First-principles data

* InN6Sc2Y3 (100) surface (C2/m), 15.0 Å thick film: TM (remark: doubtful: it includes the strain energy of another functional's geometry) specific surface energy 2.66 J/m^2
* Au2PtSc4Zn (11-20) surface (R-3m), 11.7 Å thick film: DFT (PBEsol) specific surface energy 1.32 J/m^2
* Al2Ti (10-10) surface (P6_3/mmc), 8.8 Å thick film: r2SCAN+rVV10 specific surface energy 1.83 J/m^2
* AlY (001) surface (Cmcm), 8.8 Å thick film: HSE06 hybrid DFT (remark: doubtful: it includes the strain energy of another functional's geometry) specific surface energy 1.17 J/m^2
* C40 Si2Ti (11-20) surface, 8.6 Å thick film: r2SCAN-L (remark: doubtful: it includes the strain energy of another functional's geometry) specific surface energy 1.73 J/m^2
* MgSSeZn (10-10) surface (P6_3mc), 3.5 Å thick film: AM05 (remark: doubtful: it includes the strain energy of another functional's geometry) specific surface energy 0.40 J/m^2
* Cd6Se5Te (P31m), (10-10) surface, 13.1 Å film: DFT (PBEsol) specific surface energy 0.30 J/m^2
* La2O5Se2Ta2 (101) surface (I4/mmm), 4.0 Å thick film: r2SCAN meta-GGA specific surface energy 0.82 J/m^2